Calculated properties

## (101) surface of α-cristobalite SiO2 with 4.9 Q³ silanols per nm², reaction O-H* + BCl3 + NH3 → O-BCl2* + NH3·HCl (first ligand exchange), 1.63 nm² cell
rev-vdW-DF2//r2SCAN+rVV10 results
remark: r2SCAN+rVV10 missed its lab check on barriers; a higher saddle may lie on the way; the saddle covers only a later part of the step
ΔE‡ from the start of the reaction path: 0.20 eV
barrier height measured from the separated reactants: -2.19 eV